Relaxed structures from a DFT study of Re on Al's site in InAl7N8 (Cm)

They can include metastable forms and reference structures, such as a clean host or a free molecule. Learned potentials proposed many of the starting structures, and made any amorphous part.

A periodic cell (Al27In4N32Re, charge +1, atomic moments summing to 2.6 μB), relaxed in r2SCAN with forces of up to 0.29 eV/Å left:
64
Lattice="-5.0701 6.3149 5.4776 5.0701 6.3149 -5.4776 -5.1002 6.3149 -5.4806" pbc="T T T"
Al -0.033 11.049 -8.193
N -0.737 9.482 -7.427
Al -2.623 9.496 -7.338
Al -2.522 12.639 -7.289
N -0.603 12.636 -7.28
Al -2.635 15.805 -7.295
In 0.013 9.492 -5.488
N 2.118 9.472 -5.464
N -3.237 9.594 -5.475
In -5.088 12.644 -5.476
N -2.981 12.652 -5.464
N 1.929 6.325 -5.447
Al -0.041 12.64 -5.428
Al -5.119 15.792 -5.427
N -3.174 15.784 -5.445
N -0.63 7.734 -4.479
Re -2.596 7.941 -4.496
Al 2.554 7.894 -4.519
N -5.713 8.008 -4.462
N -5.775 10.965 -4.458
Al -2.543 11.103 -4.489
N -0.669 11.159 -4.461
Al -2.547 14.219 -4.516
N -5.756 14.327 -4.458
N -5.744 17.269 -4.457
N -3.185 4.737 -2.71
Al -0.016 4.767 -2.719
N 1.896 4.779 -2.707
Al -5.163 7.929 -2.68
Al -0.001 7.886 -2.679
N 1.903 7.886 -2.714
Al -5.103 11.041 -2.725
N -3.19 11.059 -2.697
Al -0.014 11.079 -2.72
Al -5.096 14.238 -2.722
N -3.185 14.244 -2.709
N -3.242 7.967 -2.569
N -0.729 6.33 -1.955
N -0.715 12.64 -1.958
N -5.824 9.498 -1.947
Al -7.56 12.622 -1.889
Al -2.506 3.166 -1.828
N -0.59 3.172 -1.817
Al -2.609 6.301 -1.775
Al -2.484 9.536 -1.783
N -0.572 9.485 -1.807
N -5.653 12.637 -1.829
Al -2.605 12.655 -1.822
N -8.004 12.542 -0.061
Al -0.094 3.198 0.029
In -5.057 9.461 -0.005
N -2.951 9.497 0.038
Al -5.072 12.574 -0.003
N -3.163 6.326 0.051
Al -2.545 4.745 0.963
N -5.74 7.79 1.021
Al -2.53 7.91 0.964
Al -7.59 11.001 0.967
Al -2.525 11.07 0.971
N -5.722 11.15 1.013
N -3.181 4.755 2.756
Al -5.089 7.889 2.759
N -3.172 7.886 2.777
In -5.058 6.302 5.461

A periodic cell (Al27In4N32Re, charge +3, atomic moments summing to 0.9 μB), relaxed in r2SCAN with forces of up to 0.12 eV/Å left:
64
Lattice="-5.0701 6.3149 5.4776 5.0701 6.3149 -5.4776 -5.1002 6.3149 -5.4806" pbc="T T T"
Al -0.037 11.037 -8.195
Al -2.606 9.479 -7.391
N -0.737 9.468 -7.431
Al -2.523 12.624 -7.297
N -0.597 12.627 -7.291
Al -2.625 15.794 -7.299
N -2.961 6.312 -5.464
In 0.048 9.524 -5.523
N 2.133 9.463 -5.462
In -5.087 12.636 -5.474
N -2.981 12.63 -5.475
N -3.171 15.787 -5.453
N 1.922 6.321 -5.447
N -3.177 9.481 -5.432
Al -0.038 12.64 -5.437
Al -5.116 15.775 -5.428
N -0.745 7.788 -4.467
Re -2.624 7.892 -4.533
Al 2.543 7.89 -4.511
N -5.715 7.988 -4.471
N -5.758 10.948 -4.466
Al -2.513 11.133 -4.479
N -0.654 11.149 -4.463
Al -2.547 14.207 -4.525
N -5.76 14.316 -4.464
N -5.753 17.244 -4.457
N -3.192 4.714 -2.705
Al -0.019 4.761 -2.72
N 1.891 4.759 -2.708
Al -5.197 7.902 -2.696
N -3.195 7.936 -2.712
N 1.891 7.877 -2.718
Al -5.103 11.024 -2.728
N -3.186 11.041 -2.709
Al -0.001 11.069 -2.723
Al -5.097 14.228 -2.734
N -3.19 14.229 -2.718
Al -0.001 7.88 -2.643
N -0.729 6.321 -1.958
N -5.807 9.474 -1.958
N -0.715 12.631 -1.977
Al -7.564 12.629 -1.925
Al -2.504 3.139 -1.833
N -0.584 3.162 -1.824
Al -2.589 6.242 -1.767
N -0.574 9.48 -1.811
Al -2.465 9.559 -1.769
N -5.67 12.631 -1.815
Al -2.613 12.65 -1.838
Al -0.146 3.174 0.017
N -3.161 6.317 0.033
In -5.082 9.465 -0.002
N -2.972 9.478 0.016
Al -5.059 12.567 -0.016
In -0.099 12.59 -0.028
Al -2.531 7.896 0.944
Al -2.535 4.743 0.964
N -5.744 7.785 1.013
Al -7.604 10.961 1.001
Al -2.542 11.045 0.968
N -5.748 11.179 1.008
Al -5.09 7.882 2.744
N -3.167 4.756 2.771
N -3.174 7.878 2.766

A periodic cell (Al27In4N32Re, charge +4), relaxed in r2SCAN with forces of up to 0.26 eV/Å left:
64
Lattice="-5.0701 6.3149 5.4776 5.0701 6.3149 -5.4776 -5.1002 6.3149 -5.4806" pbc="T T T"
Al 0.001 10.929 -8.252
N -0.741 9.473 -7.425
Al -2.625 9.47 -7.326
Al -2.654 12.612 -7.297
N -0.608 12.677 -7.329
Al -2.771 15.799 -7.28
N -2.988 6.32 -5.474
N 1.919 6.313 -5.451
N -3.176 9.477 -5.459
In 0.017 9.48 -5.492
N 2.138 9.458 -5.462
In -5.092 12.641 -5.468
N -2.973 12.628 -5.476
Al -0.038 6.316 -5.448
Al -5.123 15.769 -5.429
N -3.168 15.794 -5.444
Al -2.501 7.906 -4.66
N -0.667 7.793 -4.464
Al 2.402 7.877 -4.536
N -5.748 10.92 -4.451
Al -2.538 11.055 -4.533
N -0.667 11.15 -4.472
Al -2.558 14.209 -4.517
N -5.751 14.316 -4.457
N -5.761 17.265 -4.471
N -5.732 7.993 -4.423
Al -5.058 11.138 -2.756
N -3.193 4.713 -2.71
Al -0.026 4.761 -2.727
N 1.889 4.755 -2.718
Re -5.123 7.906 -2.719
N -3.286 7.923 -2.719
Al -0.04 7.88 -2.721
N 1.902 7.879 -2.71
N -3.181 11.04 -2.717
Al -0.018 11.073 -2.737
Al -5.101 14.226 -2.717
N -3.195 14.231 -2.718
N -0.729 6.324 -1.952
N -5.781 9.434 -1.971
N -0.73 12.643 -1.978
Al -2.497 3.131 -1.828
N -0.581 3.163 -1.823
Al -2.566 6.199 -1.756
N -0.569 9.477 -1.813
Al -2.445 9.598 -1.766
Al -7.586 12.637 -1.844
N -5.67 12.628 -1.807
Al -2.614 12.659 -1.83
In 0.038 12.542 -0.091
Al 0.021 3.247 -0.039
N -3.156 6.305 0.035
N -2.958 9.473 0.006
In -5.037 9.495 0.109
Al -5.064 6.314 0.157
Al -2.526 4.717 0.974
N -5.746 7.793 1.009
Al -2.517 7.893 0.968
Al -7.617 11.056 0.952
Al -2.536 11.063 0.962
N -5.75 11.178 1.008
N -3.167 4.75 2.772
Al -5.078 7.886 2.761
N -3.173 7.876 2.759

A periodic cell (Al27In4N32Re, charge +2, atomic moments summing to 1.8 μB), relaxed in r2SCAN with forces of up to 0.22 eV/Å left:
64
Lattice="-5.0701 6.3149 5.4776 5.0701 6.3149 -5.4776 -5.1002 6.3149 -5.4806" pbc="T T T"
Al -0.01 10.969 -8.224
N -0.741 9.466 -7.433
Al -2.625 9.466 -7.316
Al -2.588 12.599 -7.288
N -0.612 12.579 -7.265
Al -2.714 15.811 -7.282
N -2.977 6.32 -5.474
N 1.913 6.311 -5.454
N -3.17 9.474 -5.455
In 0.001 9.48 -5.489
N 2.113 9.471 -5.47
In -5.096 12.646 -5.478
N -2.985 12.627 -5.468
Al -0.04 6.319 -5.446
Al -0.011 12.618 -5.371
Al -5.127 15.781 -5.431
N -3.175 15.793 -5.442
Al -2.519 7.899 -4.579
N -0.657 7.791 -4.463
Al 2.458 7.887 -4.548
N -5.769 8.004 -4.517
N -5.747 10.938 -4.465
Al -2.547 11.053 -4.525
N -0.674 11.151 -4.461
Al -2.556 14.208 -4.522
N -5.757 14.322 -4.459
N -5.755 17.268 -4.467
N -3.186 4.715 -2.712
N 1.888 4.749 -2.716
Al -0.026 4.757 -2.726
Re -5.159 7.917 -2.712
N -3.175 7.909 -2.715
Al -0.015 7.877 -2.722
N 1.932 7.875 -2.709
N -3.185 11.031 -2.711
Al -5.077 11.107 -2.746
Al -0.02 11.072 -2.729
Al -5.101 14.227 -2.722
N -3.191 14.228 -2.716
N -0.716 6.321 -1.959
N -0.729 12.636 -1.973
N -5.831 9.529 -1.931
Al -2.501 3.146 -1.828
N -0.583 3.16 -1.825
Al -2.584 6.266 -1.797
Al -2.469 9.521 -1.798
N -0.564 9.473 -1.813
Al -7.589 12.637 -1.836
N -5.67 12.636 -1.814
Al -2.613 12.642 -1.83
In 0.033 12.581 -0.06
Al 0.006 3.213 -0.014
N -3.152 6.31 0.031
N -2.958 9.475 0.008
In -5.051 9.491 0.064
Al -2.528 4.729 0.961
N -5.743 7.788 1.005
Al -2.528 7.893 0.963
Al -7.62 11.055 0.955
Al -2.532 11.058 0.96
N -5.747 11.175 1.01
N -3.176 4.759 2.765
Al -5.086 7.881 2.753
N -3.177 7.876 2.762

A periodic cell (Al27In4N32Re), relaxed in r2SCAN with forces of up to 0.24 eV/Å left:
64
Lattice="-5.0701 6.3149 5.4776 5.0701 6.3149 -5.4776 -5.1002 6.3149 -5.4806" pbc="T T T"
Al 0.008 10.955 -8.191
N -0.732 9.424 -7.44
Al -2.612 9.469 -7.312
Al -2.462 12.6 -7.286
Al -2.7 15.835 -7.265
N -0.571 12.398 -7.148
N 1.895 6.301 -5.452
Al -5.073 9.507 -5.486
N -3.149 9.475 -5.457
In -0.028 9.473 -5.484
N 2.079 9.483 -5.476
N -2.992 12.628 -5.465
Al -0.054 6.308 -5.444
Al 0.013 12.581 -5.372
Al -5.143 15.777 -5.422
N -3.198 15.783 -5.427
Al 2.496 7.888 -4.569
N -5.803 8.022 -4.644
N -0.673 7.778 -4.456
Al -2.567 7.885 -4.505
N -5.742 10.934 -4.467
Al -2.545 11.053 -4.522
Al -2.546 14.198 -4.528
N -5.75 14.305 -4.457
N -0.679 11.136 -4.426
N -5.751 17.261 -4.449
N -3.163 4.69 -2.72
Al -0.017 4.759 -2.73
N 1.896 4.753 -2.711
Re -5.495 7.887 -2.693
N -3.226 7.882 -2.707
Al -0.005 7.868 -2.721
N 1.96 7.898 -2.715
N -3.18 11.027 -2.709
Al -5.075 11.08 -2.733
Al -0.037 11.06 -2.704
Al -5.085 14.208 -2.725
N -3.173 14.214 -2.711
N -0.728 6.315 -1.966
N -0.723 12.628 -1.95
N -5.901 9.64 -1.88
Al -2.492 3.148 -1.821
N -0.574 3.165 -1.832
Al -2.639 6.303 -1.823
Al -2.522 9.447 -1.829
N -0.577 9.456 -1.802
Al -7.582 12.633 -1.831
N -5.665 12.642 -1.82
Al -2.605 12.623 -1.816
In 0.004 6.315 -0.019
In -5.033 9.464 0.017
N -2.937 9.467 0.018
In -10.122 12.6 -0.019
N -8.026 12.618 0.004
N -3.126 6.305 0.055
Al -2.526 4.721 0.967
N -5.731 7.77 1.008
Al -2.52 7.884 0.969
Al -7.605 11.039 0.958
N -5.733 11.149 1.007
Al -2.529 11.059 0.967
N -3.203 4.773 2.767
Al -5.088 7.875 2.761
N -3.178 7.874 2.77

A periodic cell (Al27In4N32Re, atomic moments summing to 1.7 μB), relaxed in r2SCAN with forces of up to 0.26 eV/Å left:
64
Lattice="-5.0701 6.3149 5.4776 5.0701 6.3149 -5.4776 -5.1002 6.3149 -5.4806" pbc="T T T"
Al -0.009 10.933 -8.21
N -0.74 9.417 -7.436
Al -2.619 9.452 -7.312
Al -2.571 12.552 -7.263
Al -2.677 15.822 -7.294
N -0.645 12.357 -7.129
N -2.974 6.31 -5.471
Al -5.082 9.541 -5.481
N -3.146 9.48 -5.457
In -0.025 9.488 -5.48
N 2.081 9.487 -5.471
Al -0.036 6.306 -5.449
N 1.917 6.316 -5.442
In -5.083 6.352 -5.438
N -3.005 12.623 -5.446
Al -0.005 12.599 -5.352
Al -5.129 15.789 -5.435
N -3.181 15.783 -5.442
N -5.778 8.115 -4.561
N -0.652 7.78 -4.467
Al -2.539 7.886 -4.53
Al 2.524 7.909 -4.546
N -5.744 10.979 -4.491
Al -2.549 11.051 -4.506
Al -2.552 14.202 -4.517
N -5.758 14.328 -4.46
N -5.758 17.262 -4.463
N -0.682 11.143 -4.409
Al -0.028 4.736 -2.754
Al -5.086 11.089 -2.758
N -3.176 4.698 -2.72
N 1.882 4.725 -2.719
N -3.14 7.888 -2.721
Al -0.006 7.866 -2.727
N 1.962 7.856 -2.696
N -3.183 11.034 -2.7
Al -0.032 11.071 -2.686
Al -5.097 14.204 -2.724
N -3.185 14.219 -2.707
Re -5.299 7.735 -2.579
N -0.712 6.304 -1.984
N -5.894 9.623 -2.004
N -0.716 12.638 -1.921
Al -2.498 3.149 -1.817
N -0.582 3.168 -1.828
Al -2.606 6.297 -1.824
Al -2.507 9.461 -1.819
N -0.57 9.456 -1.803
Al -7.594 12.628 -1.827
N -5.671 12.64 -1.818
Al -2.6 12.63 -1.812
In -5.075 9.421 -0.076
N -3.138 6.307 0.042
In -0.01 6.346 -0.026
N -2.964 9.47 0.009
Al -7.603 11.044 0.946
Al -2.524 4.731 0.965
N -5.748 7.775 1.033
Al -2.534 7.896 0.961
Al -2.542 11.048 0.954
N -5.726 11.13 0.977
N -3.202 4.77 2.763
Al -5.093 7.88 2.773
N -3.182 7.868 2.766

A periodic cell (Al27In4N32Re, charge -2), relaxed in r2SCAN with forces of up to 0.20 eV/Å left:
64
Lattice="-5.0701 6.3149 5.4776 5.0701 6.3149 -5.4776 -5.1002 6.3149 -5.4806" pbc="T T T"
Al 0.025 10.964 -8.288
N -0.718 9.437 -7.48
Al -2.606 9.505 -7.337
Al -2.671 12.632 -7.312
Al -2.623 15.785 -7.344
N -0.807 12.236 -7.079
N 1.923 6.334 -5.456
N -3.135 9.523 -5.496
In -0.013 9.535 -5.514
N 2.093 9.502 -5.479
N -3.047 12.658 -5.464
N -3.168 15.783 -5.477
Al -5.086 9.516 -5.442
In -5.064 6.378 -5.324
N -0.648 7.799 -4.552
Al -2.528 7.932 -4.565
Al 2.544 7.927 -4.51
N -5.783 8.122 -4.504
N -5.726 10.992 -4.503
Al -2.542 11.093 -4.53
Al -2.559 14.216 -4.521
N -5.743 14.338 -4.485
N -5.78 17.217 -4.514
N -0.663 11.185 -4.414
N -3.138 4.653 -2.766
Al -0.07 4.746 -2.784
Al -0.113 7.894 -2.775
N -3.025 8.045 -2.804
Al -5.081 11.052 -2.763
N 1.843 4.753 -2.748
N 1.802 7.897 -2.734
N -3.168 11.093 -2.718
Al -0.01 11.101 -2.681
Al -5.089 14.207 -2.744
N -3.181 14.23 -2.704
Re -5.228 7.409 -2.448
N -5.856 9.567 -2.06
N -0.795 6.312 -2.032
Al -2.796 6.394 -1.899
N -5.664 12.639 -1.851
N -0.678 12.653 -1.876
Al -2.477 3.158 -1.822
N -0.569 3.181 -1.808
Al -2.496 9.515 -1.85
N -0.573 9.5 -1.823
Al -7.584 12.637 -1.842
Al -2.566 12.655 -1.811
In -5.073 9.332 -0.163
In -0.063 6.349 -0.087
N -2.962 9.485 -0.01
Al -0.014 9.476 -0.001
N -8.02 12.639 -0.013
Al -5.098 12.615 -0.003
N -3.101 6.315 0.083
Al -5.043 6.359 0.126
Al -2.521 7.92 0.948
Al -7.574 11.04 0.91
N -5.704 11.105 0.926
Al -2.556 11.058 0.933
Al -2.5 4.739 0.963
N -5.767 7.788 1.101
N -3.179 4.774 2.758
Al -5.078 7.894 2.809
N -3.162 7.899 2.763

A periodic cell (Al27In4N32Re, charge -2, atomic moments summing to 1.7 μB), relaxed in r2SCAN with forces of up to 0.16 eV/Å left:
64
Lattice="-5.0701 6.3149 5.4776 5.0701 6.3149 -5.4776 -5.1002 6.3149 -5.4806" pbc="T T T"
Al 0.01 10.937 -8.253
N -0.728 9.403 -7.477
Al -2.604 9.499 -7.33
Al -2.519 12.663 -7.337
Al -2.658 15.788 -7.344
N -0.623 12.185 -7.032
N -2.975 6.322 -5.485
N 1.914 6.329 -5.461
Al -5.091 9.547 -5.464
N -3.143 9.512 -5.479
In -0.028 9.538 -5.513
N 2.077 9.513 -5.491
N -2.996 12.652 -5.479
N -3.17 15.785 -5.467
In -5.094 6.393 -5.31
N -0.665 7.794 -4.553
Al -2.542 7.912 -4.542
Al 2.511 7.927 -4.511
N -5.821 8.169 -4.548
N -5.733 11.021 -4.523
Al -2.538 11.085 -4.528
Al -2.536 14.21 -4.534
N -5.748 14.33 -4.49
N -5.77 17.217 -4.498
N -0.674 11.164 -4.377
N -3.15 4.687 -2.757
Al -0.025 4.745 -2.792
Al -0.123 7.9 -2.778
N 1.756 7.934 -2.753
Al -5.092 11.07 -2.783
N 1.879 4.761 -2.736
N -3.011 7.951 -2.748
N -3.181 11.071 -2.719
Al -0.022 11.098 -2.658
Al -5.092 14.195 -2.749
N -3.179 14.229 -2.717
Re -5.404 7.518 -2.517
N -5.896 9.609 -2.08
N -0.741 6.295 -2.026
Al -2.649 6.342 -1.867
N -5.671 12.635 -1.85
N -0.688 12.66 -1.866
Al -2.485 3.165 -1.829
N -0.571 3.189 -1.826
Al -2.51 9.484 -1.841
N -0.589 9.498 -1.805
Al -7.596 12.638 -1.837
Al -2.575 12.648 -1.814
In -5.097 9.341 -0.176
In 0.009 6.365 -0.094
N -3.115 6.325 0.045
N -2.98 9.486 -0.007
Al -0.016 9.475 0.009
Al -5.104 12.615 -0.004
Al -5.055 6.313 0.141
Al -2.529 7.919 0.943
Al -7.583 11.047 0.914
N -5.708 11.104 0.927
Al -2.55 11.06 0.943
Al -2.512 4.749 0.952
N -5.744 7.781 1.091
N -3.195 4.787 2.753
Al -5.077 7.894 2.807
N -3.166 7.895 2.762

A periodic cell (Al27In4N32Re, charge -4), relaxed in r2SCAN with forces of up to 0.46 eV/Å left:
64
Lattice="-5.0701 6.3149 5.4776 5.0701 6.3149 -5.4776 -5.1002 6.3149 -5.4806" pbc="T T T"
Al 0.044 10.922 -8.217
N -0.716 9.36 -7.483
Al -2.451 12.718 -7.366
Al -2.581 9.532 -7.329
Al -2.669 15.743 -7.349
N -0.667 12.034 -6.954
N -2.943 6.317 -5.477
N -3.132 9.529 -5.488
N 2.111 9.504 -5.464
In 0.008 9.586 -5.523
N -3.007 12.668 -5.468
N -3.153 15.78 -5.453
N 1.936 6.324 -5.448
Al -5.081 9.533 -5.447
Al -5.089 15.795 -5.444
In -5.059 6.389 -5.232
N -0.629 7.797 -4.633
Al -2.488 7.94 -4.585
N -5.803 8.165 -4.518
N -5.703 11.024 -4.523
Al -2.521 11.107 -4.528
Al -2.525 14.204 -4.522
N -5.721 14.315 -4.489
N -5.759 17.204 -4.46
Al 2.53 7.903 -4.409
N -0.663 11.17 -4.329
N -3.124 4.632 -2.769
Al -0.036 4.753 -2.796
Al -0.287 7.923 -2.787
N -2.726 8.073 -2.794
Al -5.083 11.048 -2.778
N 1.863 4.766 -2.734
N 1.612 7.97 -2.742
N -3.171 11.103 -2.703
Al -5.07 14.171 -2.748
N -3.161 14.222 -2.694
Al 0.01 11.117 -2.625
Re -5.335 7.443 -2.469
N -5.913 9.594 -2.098
N -0.818 6.269 -2.041
Al -2.849 6.42 -1.903
N -5.655 12.616 -1.857
Al -2.459 3.161 -1.804
N -0.551 3.184 -1.811
Al -2.457 9.557 -1.812
Al -7.574 12.637 -1.829
Al -2.544 12.661 -1.787
N -0.656 12.673 -1.816
N -0.563 9.569 -1.744
In 0.003 6.361 -0.151
In -5.063 9.248 -0.229
N -2.952 9.493 0.018
Al -5.072 12.598 -0.011
Al -5.024 6.315 0.115
N -3.085 6.321 0.105
Al -7.547 11.029 0.92
N -5.677 11.071 0.901
Al -2.482 4.746 0.972
Al -2.503 7.916 0.959
Al -2.536 11.071 0.975
N -5.742 7.761 1.13
N -3.171 4.795 2.772
Al -5.057 7.893 2.829
N -3.146 7.905 2.781

A periodic cell (Al27In4N32Re, charge -4, atomic moments summing to 1.4 μB), relaxed in r2SCAN with forces of up to 0.21 eV/Å left:
64
Lattice="-5.0701 6.3149 5.4776 5.0701 6.3149 -5.4776 -5.1002 6.3149 -5.4806" pbc="T T T"
Al 0.024 11.01 -8.258
N -0.713 9.398 -7.496
Al -2.583 9.531 -7.338
Al -2.504 12.693 -7.341
Al -2.649 15.77 -7.337
N -0.739 12.058 -6.951
N -3.13 9.535 -5.494
N 2.08 9.513 -5.472
In -0.024 9.594 -5.532
N -3.034 12.672 -5.465
Al -5.113 15.775 -5.46
N -3.174 15.774 -5.457
N 1.916 6.325 -5.444
Al -5.084 9.531 -5.448
In -5.043 6.374 -5.166
N -0.634 7.809 -4.592
Al -2.504 7.939 -4.576
N -5.828 8.167 -4.557
Al 2.531 7.92 -4.467
N -5.717 11.012 -4.51
Al -2.528 11.112 -4.523
Al -2.548 14.208 -4.505
N -5.736 14.306 -4.486
N -5.796 17.164 -4.494
N -0.667 11.184 -4.338
N -3.12 4.625 -2.772
Al -0.053 4.751 -2.8
Al -0.175 7.908 -2.787
N -2.917 8.071 -2.813
Al -5.09 11.062 -2.76
N 1.852 4.773 -2.737
N 1.71 7.938 -2.738
N -3.173 11.105 -2.702
Al -5.08 14.193 -2.744
N -3.174 14.219 -2.683
Al -0.008 11.114 -2.627
Re -5.247 7.413 -2.46
N -0.817 6.3 -2.053
N -5.919 9.637 -2.055
Al -2.85 6.402 -1.915
N -5.663 12.641 -1.854
Al -2.472 3.158 -1.808
N -0.56 3.194 -1.806
Al -2.487 9.529 -1.832
N -0.575 9.514 -1.786
Al -7.582 12.636 -1.833
Al -2.543 12.657 -1.779
N -0.656 12.653 -1.787
In -5.07 9.213 -0.22
In -0.033 6.348 -0.135
N -2.961 9.482 0.004
N -7.996 12.631 -0.006
Al -5.096 12.601 -0.007
N -3.097 6.314 0.1
Al -5.06 6.362 0.102
Al -7.547 11.022 0.915
N -5.679 11.068 0.905
Al -2.501 4.745 0.972
Al -2.517 7.911 0.955
Al -2.557 11.056 0.954
N -5.777 7.762 1.173
N -3.188 4.788 2.77
N -3.157 7.906 2.78
Al -5.072 7.883 2.857

A periodic cell (Al27In4N32Re, charge -3, atomic moments summing to 0.7 μB), relaxed in r2SCAN with forces of up to 0.24 eV/Å left:
64
Lattice="-5.0701 6.3149 5.4776 5.0701 6.3149 -5.4776 -5.1002 6.3149 -5.4806" pbc="T T T"
Al 0.042 10.925 -8.252
N -0.71 9.388 -7.475
Al -2.509 12.734 -7.37
Al -2.587 9.524 -7.326
Al -2.643 15.765 -7.346
N -0.638 12.105 -6.983
N -2.949 6.321 -5.476
N -3.129 9.527 -5.484
N 2.104 9.51 -5.473
In 0 9.555 -5.51
N -2.997 12.665 -5.48
Al -5.096 15.784 -5.462
N -3.155 15.783 -5.46
N 1.933 6.33 -5.447
Al -5.079 9.527 -5.438
In -5.067 6.38 -5.266
N -0.646 7.797 -4.583
Al -2.513 7.934 -4.561
N -5.794 8.146 -4.516
N -5.711 11.014 -4.51
Al -2.525 11.102 -4.528
Al -2.53 14.209 -4.522
N -5.725 14.318 -4.484
N -5.763 17.199 -4.485
Al 2.542 7.919 -4.45
N -0.658 11.168 -4.355
N -3.122 4.655 -2.763
Al -0.027 4.754 -2.784
Al -0.187 7.917 -2.779
N -2.901 8.035 -2.78
N 1.678 7.968 -2.751
Al -5.081 11.045 -2.765
N 1.878 4.777 -2.729
N -3.168 11.095 -2.709
Al -5.074 14.182 -2.742
N -3.164 14.228 -2.699
Al 0.002 11.105 -2.64
Re -5.312 7.39 -2.449
N -5.885 9.575 -2.073
N -0.781 6.295 -2.03
Al -2.747 6.386 -1.888
Al -2.462 3.162 -1.811
N -0.552 3.189 -1.806
Al -2.481 9.525 -1.829
N -0.576 9.529 -1.779
Al -7.577 12.638 -1.826
N -5.656 12.624 -1.847
Al -2.552 12.657 -1.795
N -0.664 12.663 -1.839
In -5.072 9.295 -0.189
In 0.006 6.352 -0.115
N -2.96 9.489 0.008
Al -5.081 12.609 0
N -3.092 6.326 0.083
Al -5.03 6.326 0.153
Al -7.553 11.037 0.917
N -5.683 11.091 0.924
Al -2.489 4.749 0.968
Al -2.506 7.921 0.957
Al -2.54 11.065 0.96
N -5.743 7.777 1.126
N -3.173 4.791 2.767
Al -5.059 7.896 2.83
N -3.147 7.904 2.777

A periodic cell (Al27In4N32Re, charge -3, atomic moments summing to 2.3 μB), relaxed in r2SCAN with forces of up to 0.21 eV/Å left:
64
Lattice="-5.0701 6.3149 5.4776 5.0701 6.3149 -5.4776 -5.1002 6.3149 -5.4806" pbc="T T T"
Al 0.009 10.984 -8.257
N -0.71 9.401 -7.484
Al -2.58 9.507 -7.328
Al -2.47 12.667 -7.326
Al -2.641 15.787 -7.332
N -0.646 12.119 -6.982
N -2.938 6.318 -5.479
N -3.123 9.517 -5.474
N 2.079 9.519 -5.482
Al -5.078 9.551 -5.46
In -0.024 9.57 -5.519
N -2.989 12.658 -5.466
Al -5.104 15.774 -5.463
N -3.162 15.778 -5.453
N 1.92 6.325 -5.45
In -5.061 6.386 -5.196
N -0.637 7.8 -4.56
N -5.833 8.191 -4.575
Al -2.512 7.914 -4.545
Al 2.524 7.926 -4.501
N -5.715 11.027 -4.517
Al -2.517 11.095 -4.516
Al -2.524 14.208 -4.512
N -5.733 14.312 -4.484
N -5.779 17.172 -4.499
N -0.659 11.174 -4.347
N -3.13 4.676 -2.755
Al -0.013 4.741 -2.797
Al -0.111 7.9 -2.779
N -2.967 7.971 -2.756
Al -5.079 11.083 -2.77
N 1.888 4.764 -2.728
N 1.768 7.933 -2.741
N -3.163 11.08 -2.705
Al -5.074 14.199 -2.743
N -3.164 14.225 -2.695
Al -0.006 11.106 -2.632
Re -5.328 7.522 -2.508
N -5.909 9.663 -2.061
N -0.74 6.294 -2.034
Al -2.662 6.346 -1.872
Al -2.472 3.167 -1.815
N -0.556 3.198 -1.816
Al -2.49 9.492 -1.829
N -0.57 9.493 -1.797
Al -7.579 12.636 -1.828
N -5.655 12.648 -1.847
Al -2.543 12.65 -1.788
N -0.657 12.65 -1.802
In -5.08 9.256 -0.203
In 0.021 6.36 -0.107
N -2.965 9.48 0.001
Al -5.092 12.604 -0.002
Al -5.064 6.341 0.124
N -3.1 6.322 0.056
Al -7.552 11.036 0.917
N -5.68 11.078 0.919
Al -2.544 11.053 0.95
Al -2.499 4.749 0.964
Al -2.515 7.914 0.95
N -5.749 7.766 1.154
N -3.185 4.792 2.762
N -3.15 7.897 2.774
Al -5.065 7.882 2.85

A periodic cell (Al27In4N32Re, charge -1, atomic moments summing to 0.8 μB), relaxed in r2SCAN with forces of up to 0.22 eV/Å left:
64
Lattice="-5.0701 6.3149 5.4776 5.0701 6.3149 -5.4776 -5.1002 6.3149 -5.4806" pbc="T T T"
Al -0.007 10.944 -8.27
N -0.735 9.427 -7.465
Al -2.615 9.472 -7.329
Al -2.619 12.573 -7.285
Al -2.636 15.81 -7.339
N -0.715 12.281 -7.104
N -2.969 6.325 -5.486
N 1.919 6.336 -5.451
N -3.145 9.506 -5.478
In -0.028 9.521 -5.505
N 2.075 9.506 -5.485
Al -5.094 9.556 -5.466
N -3.017 12.643 -5.457
N -3.168 15.787 -5.474
In -5.087 6.398 -5.335
Al -2.535 7.909 -4.553
N -0.651 7.793 -4.514
Al 2.53 7.935 -4.534
N -5.793 8.172 -4.513
N -5.737 11.026 -4.523
Al -2.545 11.074 -4.518
Al -2.551 14.215 -4.523
N -5.754 14.343 -4.485
N -5.776 17.231 -4.509
N -0.676 11.168 -4.407
Al -0.042 4.732 -2.786
Al -0.035 7.883 -2.765
N -3.092 7.95 -2.757
Al -5.087 11.092 -2.786
N -3.165 4.697 -2.748
N 1.867 4.731 -2.742
N 1.9 7.865 -2.713
N -3.175 11.068 -2.714
Al -0.023 11.095 -2.678
Al -5.097 14.209 -2.743
N -3.186 14.231 -2.713
Re -5.245 7.553 -2.507
N -5.87 9.605 -2.099
N -0.731 6.31 -2.027
Al -2.635 6.332 -1.863
N -0.693 12.654 -1.88
Al -2.497 3.162 -1.826
N -0.583 3.182 -1.822
Al -2.504 9.49 -1.838
N -0.572 9.472 -1.827
Al -7.596 12.637 -1.838
N -5.673 12.647 -1.841
Al -2.58 12.65 -1.812
In -5.092 9.358 -0.171
In -0.02 6.373 -0.074
N -3.133 6.319 0.032
N -2.975 9.48 -0.013
Al -0.017 9.479 0.006
Al -5.103 12.62 0.003
Al -5.079 6.329 0.13
Al -2.533 7.915 0.94
Al -7.589 11.05 0.915
N -5.713 11.11 0.934
Al -2.555 11.052 0.928
Al -2.515 4.746 0.952
N -5.759 7.787 1.08
N -3.194 4.78 2.75
Al -5.087 7.891 2.797
N -3.174 7.883 2.752
